Calculated properties

Within LAK ΔSCF on r2SCAN geometries, the metal atom (of those within 4 Å) whose 1s level changes most at an O vacancy (charge +2) in a-Ga2O3 (remark: not checked against measurements; a learned potential made the glass; some sites aren't minima in HSE06; some sites include a lasting rearrangement of the glass) is found to have a 1-standard-deviation spread of the Ga 2p XPS chemical shift over the 16 sites at which that atom is gallium of 0.45 eV.
The nearest metal to an H on metal at an O vacancy holding one H (charge +1) in a-InGaZnO4 was studied in r2SCAN ΔSCF (remark: not checked against measurements; a learned potential made the glass; some sites include a lasting rearrangement of the glass), where its 1-standard-deviation spread of the Ga 2p XPS chemical shift over the 22 sites at which that atom is gallium equals 0.25 eV.
A metal with a share of the trapped electrons at interstitial H (charge -1; with two electrons trapped on metals) in amorphous Ga-Zn oxide (Ga:Zn = 2:1) was studied in r2SCAN ΔSCF (remark: not checked against measurements; a learned potential made the glass; most sites include a lasting rearrangement of the glass; most sites are probably less stable than at charge +1), where its 1-standard-deviation spread of the Ga 2p XPS chemical shift over the 7 sites at which that atom is gallium equals 0.23 eV.
The nearest metal to an H on metal at an O vacancy holding one H (charge +1) in indium gallium oxide (amorphous, 1 In per 1 Ga) was studied in HSE06 ΔSCF on r2SCAN geometries (remark: not checked against measurements; a learned potential made the glass; some sites include a lasting rearrangement of the glass), where its 1-standard-deviation spread of the Ga 2p XPS chemical shift over the 8 sites at which that atom is gallium equals 0.19 eV and its 1-standard-deviation spread of the In 3d XPS chemical shift over the 4 sites at which that atom is indium equals 0.22 eV.